At the r2SCAN with HSE06 band edges level, the O self-interstitial in larnite (Ca2SiO4) (remark: further charges may be stable) shows a no. of unpaired electrons for defect charge 0 of 0.00, a no. of unpaired electrons for defect charge -1 of 1 and a no. of unpaired electrons for defect charge -2 of 0.00.
According to r2SCAN+rVV10 with HSE06 band edges, the P vacancy in BaCaMgSbP (space group Cmc21) has a no. of unpaired electrons for defect charge +2 of 1, a no. of unpaired electrons for defect charge +1 of 0.00 and a no. of unpaired electrons for defect charge 0 of 1.
At the r2SCAN with HSE06 band edges level, an Al substitutional on Ge in thortveitite-type Sc2Ge2O7 (remark: further charges may be stable; The perfect crystal gains by a distortion that a defect or a carrier set off in another calculation, so it is probably unstable at 0 K, and these numbers are for the undistorted form) shows a no. of unpaired electrons for defect charge +3 of 0.00, a no. of unpaired electrons for defect charge +2 of 1 and a no. of unpaired electrons for defect charge -1 of 0.00.
At the r2SCAN with HSE06 band edges level, the Al vacancy in Al3BC3 (space group P63cm) (6c (0.35, 0, 0.89)) (remark: further charges may be stable) shows a no. of unpaired electrons for defect charge +3 of 0.00, a no. of unpaired electrons for defect charge -1 of 2, a no. of unpaired electrons for defect charge -2 of 1 and a no. of unpaired electrons for defect charge -3 of 0.00.